First-principles data

Q: What does BEEF-vdW give for Hg4 Mg3 Se2 Te5 (R3m, #160) (+0.8% uniaxial strain along [0001])?
A: The strain energy per atom is 0.310 meV/atom and the uniaxial normal stress (compression negative) is 0.360 GPa.

Task: estimate the PET-OMat-S (machine-learned potential) result for Cu3 W1 (Fm-3m, #225) (-1.2% biaxial strain in the (001) plane).
Answer: strain energy per atom 0.849 meV/atom and mean in-plane normal stress in the tension-positive convention -0.776 GPa

Task: estimate the GAM result for P1 Sb2 Sr3 (P-62m, #189) (+1.2% shear strain between [1-100] and [11-20]).
Answer: strain energy per atom 0.278 meV/atom and shear stress 0.209 GPa

Q: What does SevenNet-l3i5 (machine-learned potential) give for Ag1 Cr1 Zr2 (P4/mmm, #123) (-2% biaxial strain in the (001) plane)?
A: The strain energy per atom is 4.402 meV/atom and the mean in-plane normal stress in the tension-positive convention is -1.850 GPa.

Task: estimate the r²SCAN result for MnPt2Co3 (C2/m) (-0.75% uniaxial strain along [010]) (remark: doubtful).
Answer: strain energy per atom 0.287 meV/atom and uniaxial normal stress (compression negative) -0.865 GPa

Task: estimate the r²SCAN result for Ba5SrTi4O14 (Amm2) (+1% uniaxial strain along [001]).
Answer: strain energy per atom 0.584 meV/atom and uniaxial normal stress (compression negative) 1.601 GPa

Q: What does r²SCAN give for Ir1 O6 Ru2 (P-3m1, #164) (+1.6% biaxial strain in the (0001) plane) (remark: doubtful)?
A: The strain energy per atom is 7.471 meV/atom.

Q: What does rigid-ion Morse (force field) give for pyrochlore Sc2Si2O7 (Fd-3m) (+2.25% shear strain between [001] and [110])?
A: The strain energy per atom is 0.286 meV/atom and the shear stress is 0.474 GPa.

Q: What does GGA-PBEsol give for alpha-zinc phosphide (-1.2% uniaxial strain along [001])?
A: The strain energy per atom is 0.587 meV/atom and the uniaxial normal stress (compression negative) is -0.479 GPa.

Task: estimate the SevenNet-0+D3(BJ) (machine-learned potential) result for Gd3 Nb1 O7 (C2221, #20) (+4.5% shear strain between [010] and [100]).
Answer: strain energy per atom 5.190 meV/atom and shear stress 2.675 GPa

Q: What does SevenNet-l3i5 (machine-learned potential) give for Ni5 Ti1 (Cmmm, #65) (+1.5% biaxial strain in the (001) plane)?
A: The strain energy per atom is 2.748 meV/atom and the mean in-plane normal stress in the tension-positive convention is 2.494 GPa.

Q: What does GGA-PBEsol give for Ga1 In5 P4 Sb2 (Cm, #8) (+1.6% biaxial strain in the (001) plane, other dimensions held)?
A: The strain energy per atom is 5.440 meV/atom and the mean in-plane normal stress in the tension-positive convention is 1.970 GPa.

Q: What does GGA-PBEsol give for As1 Cd6 Cs3 P5 Rb3 (P31m, #157) (-2.25% uniaxial strain along [1-100])?
A: The strain energy per atom is 3.697 meV/atom and the uniaxial normal stress (compression negative) is -1.702 GPa.

Q: What does SevenNet-0 (machine-learned potential) give for Ag2 Cd1 Ga2 S8 Zn3 (P1, #1) (+3% uniaxial strain along [010])?
A: The strain energy per atom is 3.509 meV/atom and the uniaxial normal stress (compression negative) is 1.734 GPa.

Task: estimate the PET-MAD-S 1.6 (machine-learned potential) result for Pt3 Ti2 (Cmcm, #63) (+2.4% uniaxial strain along [001], other dimensions held).
Answer: strain energy per atom 7.633 meV/atom and uniaxial normal stress (compression negative) 6.379 GPa

Task: estimate the r²SCAN result for Ag2 Al1 Cu2 Ga2 In1 Se4 Te4 (C2, #5) (+2% biaxial strain in the (100) plane, other dimensions held).
Answer: strain energy per atom 7.610 meV/atom and mean in-plane normal stress in the tension-positive convention 2.231 GPa

Q: What does EAM (force field) give for Fe2 Ni9 Pt1 (Cmmm, #65) (+3% uniaxial strain along [001], other dimensions held)?
A: The strain energy per atom is 6.933 meV/atom and the uniaxial normal stress (compression negative) is 6.453 GPa.

Q: What does r²SCAN give for Nb2V3Mo (R-3m) (-1% biaxial strain in the (0001) plane)?
A: The strain energy per atom is 2.871 meV/atom and the mean in-plane normal stress in the tension-positive convention is -2.914 GPa.

Task: estimate the PET-MAD-S 1.6 (machine-learned potential) result for In3 N7 Sc4 (I4/mmm, #139) (+1% biaxial strain in the (001) plane, other dimensions held).
Answer: strain energy per atom 3.188 meV/atom and mean in-plane normal stress in the tension-positive convention 4.171 GPa

Q: What does PET-OMAD-S (machine-learned potential) give for Ir2 Te2 Y7 (Imm2, #44) (+0.5% biaxial strain in the (010) plane)?
A: The strain energy per atom is 0.413 meV/atom and the mean in-plane normal stress in the tension-positive convention is 0.500 GPa.

Task: estimate the r²SCAN result for Bi1 Pb1 Rb1 (P63mc, #186) (+1% biaxial strain in the (11-20) plane).
Answer: strain energy per atom 0.835 meV/atom and mean in-plane normal stress in the tension-positive convention 0.318 GPa

Task: estimate the EAM (force field) result for Fe4Ni3 (I4/mmm) (-3.6% uniaxial strain along [001], other dimensions held) (remark: doubtful: it relaxed to a cell whose proportions differ from the given one's by over 8%).
Answer: strain energy per atom 17.76 meV/atom and uniaxial normal stress (compression negative) -15.37 GPa

Task: estimate the GGA-PBEsol result for C1 F1 K1 O3 Sr1 (P-6m2, #187) (-1% biaxial strain in the (0001) plane).
Answer: strain energy per atom 1.597 meV/atom and mean in-plane normal stress in the tension-positive convention -1.293 GPa

Q: What does PET-OMAD-S (machine-learned potential) give for r-TiAl2 (+1% biaxial strain in the (001) plane)?
A: The strain energy per atom is 1.980 meV/atom and the mean in-plane normal stress in the tension-positive convention is 2.018 GPa.